Formula  System  Method  Remark  Result
gas-phase ligand exchange WH2Cp2 + Al(C2H5)3 → WH(C2H5)Cp2 + AlH(C2H5)2  -  ωB97M-V//ωB97X-D3(BJ)  -  κ_Eckart (highest TS, 100 °C) 1.2; κ_Eckart (highest TS, 200 °C) 1.1; κ_Eckart (highest TS, 300 °C) 1.1; κ_Eckart (highest TS, 400 °C) 1.1
vapor-phase ligand metathesis of WH2F4 with SiH4 giving WH3F3 and SiH3F  -  ωB97M-V//ωB97X-D3(BJ)  a structure keeps a stray imaginary mode  κ_Eckart (highest TS, 100 °C) 1; κ_Eckart (highest TS, 200 °C) 1; κ_Eckart (highest TS, 300 °C) 1; κ_Eckart (highest TS, 400 °C) 1
vapor-phase ligand metathesis of In(CH3)3 with SnCl4 giving In(CH3)2Cl and Sn(CH3)Cl3  -  ωB97M-V//ωB97X-D3(BJ)  -  κ_Eckart (highest TS, 100 °C) 1; κ_Eckart (highest TS, 200 °C) 1; κ_Eckart (highest TS, 300 °C) 1; κ_Eckart (highest TS, 400 °C) 1
homogeneous gas-phase ligand exchange Hf(N(CH3)2)4 + SiCl4 → Hf(N(CH3)2)3Cl + SiCl3N(CH3)2  -  ωB97M-V//ωB97X-D3(BJ)  -  κ_Eckart (highest TS, 100 °C) 1; κ_Eckart (highest TS, 200 °C) 1; κ_Eckart (highest TS, 300 °C) 1; κ_Eckart (highest TS, 400 °C) 1
homogeneous gas-phase protolytic reaction between CrO2Cl2 and HI producing CrO2ClI and HCl  -  ωB97M-V//ωB97X-D3(BJ)  -  κ_Eckart (highest TS, 100 °C) 1.3; κ_Eckart (highest TS, 200 °C) 1.2; κ_Eckart (highest TS, 300 °C) 1.1; κ_Eckart (highest TS, 400 °C) 1.1
gas-phase abstraction Rh(MeCp)(chd) + Br → Rh(cyclo[C(CH2)CHCHCHCH])(chd) + HBr  chd: 1,3-cyclohexadiene  ωB97M-V//ωB97X-D3(BJ)  -  κ_Eckart (highest TS, 100 °C) 1; κ_Eckart (highest TS, 200 °C) 1; κ_Eckart (highest TS, 300 °C) 1; κ_Eckart (highest TS, 400 °C) 1
vapor-phase ligand metathesis of Si(CH2CH3)(CH3)3 with Zn(C2H5)2 giving Si(CH2CH3)2(CH3)2 and Zn(C2H5)(CH3)  -  ωB97M-V//ωB97X-D3(BJ)  -  κ_Eckart (highest TS, 100 °C) 1; κ_Eckart (highest TS, 200 °C) 1; κ_Eckart (highest TS, 300 °C) 1; κ_Eckart (highest TS, 400 °C) 1
abstraction W(CH3)6(g) + OH(g) → W(CH2)(CH3)5(g) + H2O(g)  -  ωB97M-V//ωB97X-D3(BJ)  -  κ_Eckart (highest TS, 100 °C) 1; κ_Eckart (highest TS, 200 °C) 1; κ_Eckart (highest TS, 300 °C) 1; κ_Eckart (highest TS, 400 °C) 1
gas-phase abstraction Pt(CH3)2(cod) + Br → Pt(cyclo[CH2CH2CHCHCH2CHCHCH])(CH3)2 + HBr  cod: 1,5-cyclooctadiene  ωB97M-V//ωB97X-D3(BJ)  -  κ_Eckart (highest TS, 100 °C) 1; κ_Eckart (highest TS, 200 °C) 1; κ_Eckart (highest TS, 300 °C) 1; κ_Eckart (highest TS, 400 °C) 1
the gas-phase ligand exchange SnH(CH3)3 + AlH3 → SnH2(CH3)2 + AlH2(CH3)  -  ωB97M-V//ωB97X-D3(BJ)  -  κ_Eckart (highest TS, 100 °C) 1; κ_Eckart (highest TS, 200 °C) 1; κ_Eckart (highest TS, 300 °C) 1; κ_Eckart (highest TS, 400 °C) 1
homogeneous gas-phase protolytic reaction between InF3 and PH3 producing In(PH2)F2 and HF  -  ωB97M-V//ωB97X-D3(BJ)  -  κ_Eckart (highest TS, 100 °C) 2; κ_Eckart (highest TS, 200 °C) 1.6; κ_Eckart (highest TS, 300 °C) 1.4; κ_Eckart (highest TS, 400 °C) 1.3
homogeneous gas-phase protolytic reaction between TaI5 and CH3CH2OH producing Ta(CH3CH2O)I4 and HI  -  ωB97M-V//ωB97X-D3(BJ)  -  κ_Eckart (highest TS, 100 °C) 1; κ_Eckart (highest TS, 200 °C) 1; κ_Eckart (highest TS, 300 °C) 1; κ_Eckart (highest TS, 400 °C) 1
the gas-phase silylation Ti(CH3)2Cp2 + Si2H6 → Ti(SiH3)(CH3)Cp2 + SiH3CH3  -  ωB97M-V//ωB97X-D3(BJ)  -  κ_Eckart (highest TS, 100 °C) 1; κ_Eckart (highest TS, 200 °C) 1; κ_Eckart (highest TS, 300 °C) 1; κ_Eckart (highest TS, 400 °C) 1
homogeneous gas-phase protolytic reaction between Mo(CH3O)2Cl3 and CH3OH producing Mo(CH3O)3Cl2 and HCl  -  ωB97M-V//ωB97X-D3(BJ)  -  κ_Eckart (highest TS, 100 °C) 1; κ_Eckart (highest TS, 200 °C) 1; κ_Eckart (highest TS, 300 °C) 1; κ_Eckart (highest TS, 400 °C) 1
gas-phase ligand exchange Mo((CH3)3CN)2(N(CH3)2)2 + SiH(CH3)3 → MoH((CH3)3CN)2(N(CH3)2) + Si(CH3)3(N(CH3)2)  -  ωB97M-V//ωB97X-D3(BJ)  -  κ_Eckart (highest TS, 100 °C) 1; κ_Eckart (highest TS, 200 °C) 1; κ_Eckart (highest TS, 300 °C) 1; κ_Eckart (highest TS, 400 °C) 1
vapor-phase ligand metathesis of SiH2I2 with BBr3 giving SiHBrI2 and BHBr2  -  ωB97M-V//ωB97X-D3(BJ)  -  κ_Eckart (highest TS, 100 °C) 1; κ_Eckart (highest TS, 200 °C) 1; κ_Eckart (highest TS, 300 °C) 1; κ_Eckart (highest TS, 400 °C) 1
protonolysis reaction WCl6 + (CH3)3CNH2 → W((CH3)3CNH)Cl5 + HCl in the gas phase  -  ωB97M-V//ωB97X-D3(BJ)  -  κ_Eckart (highest TS, 100 °C) 1; κ_Eckart (highest TS, 200 °C) 1; κ_Eckart (highest TS, 300 °C) 1; κ_Eckart (highest TS, 400 °C) 1
the gas-phase ligand exchange MoO2(acac)2 + BH3 → MoH(O)2(acac) + BH2OC(CH3)(CHC(CH3)(O))  acac: acetylacetonate  ωB97M-V//ωB97X-D3(BJ) (ωB97X-V for some structures)  -  κ_Eckart (highest TS, 100 °C) 1; κ_Eckart (highest TS, 200 °C) 1; κ_Eckart (highest TS, 300 °C) 1; κ_Eckart (highest TS, 400 °C) 1
IrCl(CO)3 + CH4 → IrH(CH3)Cl(CO)3 (gas phase, oxidative addition)  -  ωB97M-V//ωB97X-D3(BJ)  -  κ_Eckart (highest TS, 100 °C) 2; κ_Eckart (highest TS, 200 °C) 1.5; κ_Eckart (highest TS, 300 °C) 1.3; κ_Eckart (highest TS, 400 °C) 1.2
gas-phase abstraction Pt(MeCp)(CH3)3 + O → Pt(MeCp)(CH2)(CH3)2 + OH  -  ωB97M-V//ωB97X-D3(BJ)  -  κ_Eckart (highest TS, 100 °C) 0.82; κ_Eckart (highest TS, 200 °C) 0.84; κ_Eckart (highest TS, 300 °C) 0.86; κ_Eckart (highest TS, 400 °C) 0.87
the gas-phase silylation V(N(CH3)2)4 + SiH4 → V(N(CH3)2)3(SiH3) + HN(CH3)2  -  ωB97M-V//ωB97X-D3(BJ)  -  κ_Eckart (highest TS, 100 °C) 1.2; κ_Eckart (highest TS, 200 °C) 1.1; κ_Eckart (highest TS, 300 °C) 1.1; κ_Eckart (highest TS, 400 °C) 1.1
gas-phase protolysis MoO2(acac)2 + HCl → MoO2(acac)Cl + Hacac  Hacac: acetylacetone (enol), acac: acetylacetonate  ωB97M-V//ωB97X-D3(BJ)  -  κ_Eckart (highest TS, 100 °C) 1; κ_Eckart (highest TS, 200 °C) 1; κ_Eckart (highest TS, 300 °C) 1; κ_Eckart (highest TS, 400 °C) 1
homogeneous gas-phase protolytic reaction between IrF6 and H2O2 producing Ir(OOH)F5 and HF  -  ωB97M-V//ωB97X-D3(BJ)  -  κ_Eckart at the highest TS (100 °C, quartet path) 1; κ_Eckart at the highest TS (200 °C, quartet path) 1; κ_Eckart at the highest TS (300 °C, quartet path) 1; κ_Eckart at the highest TS (400 °C, quartet path) 1
Rh(CO)4 + HBr abstraction channel of the gas-phase Br + RhH(CO)4 reaction  -  ωB97M-V//ωB97X-D3(BJ)  -  κ_Eckart (highest TS, 100 °C) 1; κ_Eckart (highest TS, 200 °C) 1; κ_Eckart (highest TS, 300 °C) 1; κ_Eckart (highest TS, 400 °C) 1
gas-phase protolysis WH2Cp2 + CH3SH → WH(CH3S)Cp2 + H2  -  ωB97M-V//ωB97X-D3(BJ)  -  κ_Eckart (highest TS, 100 °C) 1.5; κ_Eckart (highest TS, 200 °C) 1.3; κ_Eckart (highest TS, 300 °C) 1.2; κ_Eckart (highest TS, 400 °C) 1.1
the gas-phase protolysis Pt(CH3)(NH2)(cod) + NH3 → Pt(NH2)2(cod) + CH4  cod: 1,5-cyclooctadiene  ωB97M-V//ωB97X-D3(BJ)  -  κ_Eckart (highest TS, 100 °C) 17; κ_Eckart (highest TS, 200 °C) 3.9; κ_Eckart (highest TS, 300 °C) 2.4; κ_Eckart (highest TS, 400 °C) 1.8
gas-phase reaction Ir[MeC(NMe)2](CO)2 + O → Ir(CH3NC(CH2)NCH3)(CO)2 + OH  Me-amd: N,N'-dimethylacetamidinate  ωB97M-V//ωB97X-D3(BJ)  -  κ_Eckart (highest TS, 100 °C) 1; κ_Eckart (highest TS, 200 °C) 1; κ_Eckart (highest TS, 300 °C) 1; κ_Eckart (highest TS, 400 °C) 1
gas-phase silylation Hf(N(CH3)2)3Cp + SiH4 → Hf(N(CH3)2)3(SiH3) + CpH  -  ωB97M-V//ωB97X-D3(BJ)  -  κ_Eckart (highest TS, 100 °C) 1.1; κ_Eckart (highest TS, 200 °C) 1; κ_Eckart (highest TS, 300 °C) 1; κ_Eckart (highest TS, 400 °C) 1
reaction of MoOCl3 with SiH2Cl2 to form MoO(SiHCl2)Cl2 and HCl in the gas phase  -  ωB97M-V//ωB97X-D3(BJ)  -  κ_Eckart (highest TS, 100 °C) 1.4; κ_Eckart (highest TS, 200 °C) 1.2; κ_Eckart (highest TS, 300 °C) 1.2; κ_Eckart (highest TS, 400 °C) 1.1
GeCl4 + GeH2 → GeH2ClGeCl3 (insertion, gas phase)  -  ωB97M-V//ωB97X-D3(BJ)  -  κ_Eckart (highest TS, 100 °C) 1; κ_Eckart (highest TS, 200 °C) 1; κ_Eckart (highest TS, 300 °C) 1; κ_Eckart (highest TS, 400 °C) 1
the gas-phase protolysis Ta((CH3)3CN)(N(CH3)2)3 + CH3OH → Ta((CH3)3CN)(N(CH3)2)2(CH3O) + HN(CH3)2  -  ωB97M-V//ωB97X-D3(BJ)  -  κ_Eckart (highest TS, 100 °C) 1; κ_Eckart (highest TS, 200 °C) 1; κ_Eckart (highest TS, 300 °C) 1; κ_Eckart (highest TS, 400 °C) 1
Ru(PF3)4 + HCl → RuHCl(PF3)4 (gas phase, oxidative addition)  -  ωB97M-V//ωB97X-D3(BJ)  -  κ_Eckart (highest TS, 100 °C) 1; κ_Eckart (highest TS, 200 °C) 1; κ_Eckart (highest TS, 300 °C) 1; κ_Eckart (highest TS, 400 °C) 1